DFT results

At the r2SCAN+rVV10 level, the removal of one surface atom as NH3(g) on restructured amorphous Si3N4 surface bearing NH2 and NH following uptake of 1.7 HF per nm² (1.16 nm² cell) (remark: not checked against measurements; a rebuilt layer, which a real surface needn't reach; an upper bound; one patch of a glass that a learned potential made) shows a removal energy of the most easily removed site found, with surface species providing any ligands of 1.87 eV.
According to HSE06//r2SCAN+rVV10, the removal of one surface atom as NH3(g) on AlN(10-10), with one NH2 on each top Al and one H on each top N, after adsorbing 1.1 HCl per nm² (0.93 nm² cell) (remark: not checked against measurements; an upper bound) has a removal energy of the most easily removed site found, with surface species providing any ligands of 0.40 eV.
At the rev-vdW-DF2//r2SCAN+rVV10 level, the removal of one surface atom as Ru(g) on initially clean Ru(0001) after adsorption of 5.3 F atoms per nm² (0.76 nm² cell) (remark: not checked against measurements; an upper bound) shows a removal energy of the most easily removed site found, with surface species providing any ligands of 7.79 eV.
According to r2SCAN+rVV10, the removal of one surface atom as PCl3(g) on Cl-covered InP(110) at a coverage of 10.9 Cl atoms/nm², starting from the clean surface (1.47 nm² cell) (remark: not checked against measurements; a rebuilt layer, which a real surface needn't reach; an upper bound) has a removal energy of the most easily removed site found, with surface species providing any ligands of 2.42 eV.
At the HSE06//r2SCAN+rVV10 level, the removal of one surface atom as SiF(g) on 4H-SiC(0001), with one H on each top Si atom, after adsorbing 2.0 HF per nm² (0.98 nm² cell) (remark: not checked against measurements; a rebuilt layer, which a real surface needn't reach; an upper bound; on the hexagonally stacked one of this polytype's two terraces) shows a removal energy of the most easily removed site found, with surface species providing any ligands of 8.58 eV.
According to RPBE//r2SCAN+rVV10, the removal of one surface atom as CuCl2(g) on initially bare Cu(110), after adsorbing 5.6 Cl per nm² (0.72 nm² cell) (remark: not checked against measurements; an upper bound) has a removal energy of the most easily removed site found, with surface species providing any ligands of 3.14 eV.
According to RPBE//r2SCAN+rVV10, the removal of one surface atom as SiI(g) on (2×1)-reconstructed Si(100) with one H on every dimer atom after H→I exchange of 5.1 per nm² (1.18 nm² cell) (remark: not checked against measurements; an upper bound) has a removal energy of the most easily removed site found, with surface species providing any ligands of 4.73 eV.
At the rev-vdW-DF2//r2SCAN+rVV10 level, the removal of one surface atom as H2O(g) on initially clean rutile SnO2(110) with 7.0 adsorbed HCl molecules per nm² (1.29 nm² cell) (remark: not checked against measurements; a rebuilt layer, which a real surface needn't reach; an upper bound; sensitive to the slab's thickness) shows a removal energy of the most easily removed site found, with surface species providing any ligands of 0.64 eV.
At the r2SCAN+rVV10 level, the removal of one surface atom as H2O(g) on clean (111) surface of cubic bixbyite In2O3 following hydrogen adsorption to a coverage of 20.3 atoms/nm² (1.78 nm² cell) (remark: not checked against measurements; a rebuilt layer, which a real surface needn't reach; an upper bound; electrons probably enter the slab's conduction band, so it's sensitive to the cell and method) shows a removal energy of the most easily removed site found, with surface species providing any ligands of 0.77 eV.
According to r2SCAN+rVV10, the removal of one surface atom as Ir(g) on initially bare Ir(111), after adsorbing 5.2 Cl per nm² (0.76 nm² cell) (remark: not checked against measurements; an upper bound) has a removal energy of the most easily removed site found, with surface species providing any ligands of 8.13 eV.
According to HSE06//r2SCAN+rVV10, the removal of one surface atom as H2O(g) on hydroxyl-terminated m-HfO2 (-111), 2.3 terminal plus 2.3 bridging OH per nm², at a HCl coverage of 6.1 per nm² (1.31 nm² cell) (remark: not checked against measurements; an upper bound) has a removal energy of the most easily removed site found, with surface species providing any ligands of 0.72 eV.
At the r2SCAN+rVV10 level, the removal of one surface atom as H2O(g) on structurally rearranged OH-functionalized amorphous SiO2 that has adsorbed 0.7 HF molecules per square nanometer (1.45 nm² cell) (remark: not checked against measurements; a rebuilt layer, which a real surface needn't reach; an upper bound; one patch of a glass that a learned potential made) shows a removal energy of the most easily removed site found, with surface species providing any ligands of 0.99 eV.
According to RPBE//r2SCAN+rVV10, the removal of one surface atom as GaCl3(g) on Cl-covered GaAs(110) at a coverage of 8.9 Cl atoms/nm², starting from the clean surface (1.35 nm² cell) (remark: not checked against measurements; a rebuilt layer, which a real surface needn't reach; an upper bound) has a removal energy of the most easily removed site found, with surface species providing any ligands of -0.02 eV.
At the r2SCAN+rVV10 level, the removal of one surface atom as GeH2(g) on initially bare Si0.5Ge0.5(100), with buckled dimers (p(2×2)), after adsorbing 6.5 HF per nm² (1.23 nm² cell) (remark: not checked against measurements; a rebuilt layer, which a real surface needn't reach; an upper bound; one random arrangement of the alloy) shows a removal energy of the most easily removed site found, with surface species providing any ligands of 3.00 eV.
According to r2SCAN+rVV10, the removal of one surface atom as TiF(g) on TiN(111), with a full layer of O in the places of the next N, after adsorbing 3.2 F per nm² (0.93 nm² cell) (remark: not checked against measurements; a rebuilt layer, which a real surface needn't reach; an upper bound) has a removal energy of the most easily removed site found, with surface species providing any ligands of 7.94 eV.
At the r2SCAN+rVV10 level, the removal of one surface atom as Pd(g) on initially clean Pd(111) after adsorption of 1.3 H atoms per nm² (0.79 nm² cell) (remark: not checked against measurements; an upper bound; its electronic state is in doubt; r2SCAN+rVV10's magnetism here may be an artefact) shows a removal energy of the most easily removed site found, with surface species providing any ligands of 5.56 eV.